Crystal & observed & Theory & Remark & Result \\
\hline
Pnma NiSi(111) deposited on Cc Cu$_{2}$SiS$_{3}$(010) & - & r²SCAN+rVV10 with HSE06 band edges & this method failed a lab check: a barrier's change between two metals on one substrate & electron Schottky barrier 1.75 eV; hole Schottky barrier 0.75 eV \\
AlGaN$_{2}$(10-10) covered by RhO$_{2}$ & - & DFT (r2SCAN) & - & interface energy E$_{int}$ -0.97 J/m² \\
K0.5Ag0.5NbO3/LaScO3 on NdScO3(001) & - & a dielectric-dependent hybrid + SOC & this method failed a lab check: barrier for electrons & conduction-band offset (LaScO$_{3}$ minus K$_{0.5}$Ag$_{0.5}$NbO$_{3}$) 3.035 eV \\
Pm-3m ZrRu(111) deposited on Pca2$_{1}$ CoAsS(010) & - & r²SCAN+rVV10 with HSE06 band edges & this method failed a lab check: a barrier's change between two metals on one substrate & electron Schottky barrier 0.86 eV; hole Schottky barrier 0.92 eV \\
a-Al$_{0.6}$Si$_{0.4}$O$_{1.7}$/InAlAs$_{2}$ & - & DFT (r2SCAN) & a learned potential made the glass; this method failed its lab check & mass density of the insulator 2.423 g/cm3; optical permittivity of the dielectric 2.313 \\
P63mc InN(10-10) on P63mc AlN(10-10) & the interface of AlN with InN: valence band offset = 1.71 eV (in size, along [0001]); the interface of InN with AlN: conduction band offset = 4 eV (in size, (0001) face, InN on AlN(0001), photoemission) & hybrid DFT (HSE06) & this method missed its lab check & valence-band offset (InN minus AlN) 1.08 eV; conduction-band offset (InN minus AlN) -3.88 eV \\
ScPd3 on Si(001) & - & r²SCAN with HSE06 band edges & this method failed its lab check & electron Schottky barrier 0.56 eV; hole Schottky barrier 0.56 eV \\
O-terminated diamond(111) covered by NiB & - & r²SCAN with HSE06 band edges & this method failed its lab check & electron Schottky barrier 2.87 eV; hole Schottky barrier 2.42 eV \\
P6$_{3}$/mmc Nb$_{2}$AlC(0001)/I4/mmm HfH$_{2}$(101) junction & - & r²SCAN+rVV10 & - & W$_{sep}$ 3.84 J/m²; closest atomic contact across the interface 1.97 angstrom; Φ(Nb$_{2}$AlC) − Φ(HfH$_{2}$) 1.11 eV \\
I41/amd Sn(100) on Fm-3m CeO2(111) & - & r²SCAN+rVV10 & - & closest atomic contact across the interface 2.15 angstrom; interfacial dipole -0.24 eV \\
I-42d ZnSiAs$_{2}$(110)/I-42d ZnSnP$_{2}$(110) stack & - & r²SCAN+rVV10 with HSE06 band edges & not checked against measurements & valence-band offset (ZnSiAs$_{2}$ minus ZnSnP$_{2}$) 0.21 eV; conduction-band offset (ZnSiAs$_{2}$ minus ZnSnP$_{2}$) 0.19 eV \\
a-Hf$_{0.9}$Zr$_{0.1}$O$_{1.71}$N$_{0.19}$/Si & - & DFT (r2SCAN) & a learned potential made the glass; this method failed its lab check & mass density of the insulator 8.839 g/cm3; optical permittivity of the dielectric 4.448 \\
P-4m2 InGaSb$_{2}$(100) [zincblende (110)]/F-43m CdTe(110) junction & - & r²SCAN+rVV10 & - & W$_{sep}$ 0.92 J/m²; minimum atom–atom separation across the interface 2.71 angstrom; interfacial dipole -0.04 eV \\
Pm-3m HoMg(110)/F-43m ScNiBi(110) junction & - & r²SCAN+rVV10 & this method failed a lab check: work of separation & W$_{sep}$ 2.11 J/m² \\
P3$_{1}$21 Te(10-10)/Fm-3m KBr(100) junction & - & r²SCAN+rVV10 & - & W$_{sep}$ 0.21 J/m²; closest atomic contact across the interface 3.43 angstrom; interfacial dipole 0.54 eV \\
Pm-3m ScAl$_{3}$(110)/I-42d AgAlTe$_{2}$(101) junction & - & r²SCAN+rVV10 & - & closest atomic contact across the interface 2.55 angstrom; interfacial dipole -0.87 eV \\